{"compound": "ScGe", "space_group": "Cmcm, No. 63", "method": "DFT-PBEsol", "minimum optical phonon frequency ω_min at the Γ point (imaginary modes negative) [1/cm]": 113.7}
{"compound": "Au₂Al₂Se₃S", "space_group": "P1, No. 1", "method": "PBEsol+D3", "me* [m₀]": 0.20}